DFT results

When the (100) facet of Ni3Fe (I4/mmm, #139) (5.2 Å slab) is calculated with PW91, the electronic DOS in a window of about ±0.2 eV centered on the Fermi energy is 1.163 states/eV per atom, the spin polarization P close to the Fermi level is -70.75 % and the largest atomic spin magnetic moment is 3.077 μ_B.
We ran r2SCAN+rVV10 on neutral antisite germanium on the platinum sublattice (next to 2 Ge, 6 Pt and 2 Si) in ordered Pt2Ge0.25Si0.75 (C2/m, #12) (24-atom supercell, referenced to the pure elements) (remark: doubtful: it includes the strain energy of another functional's geometry) and found that its energy of formation is 2.6 eV.